Crystal & Case & Method & Remark & Theoretical doping-induced band gap change between the host-like band edges [eV] \\
\hline
GaN (P63mc) with Ge on 1.39% of the N sites (6.1×10²⁰ cm⁻³) & periodic array of neutral dopants, at the undoped r2SCAN lattice, no spin-orbit coupling & LAK on r²SCAN geometries & not checked against measurements & 0.113 \\